Calculated properties

We ran the learned potential PET-OMATPES (at r²SCAN+U+rVV10's structures) on monoclinic CaCrF5 [C2/c] and found that its ΔE vs. the mixture or the other trial (MLIP) is 14 meV atom⁻¹ and its pressure predicted by a machine-learning interatomic potential for the DFT-relaxed cell is 1 GPa.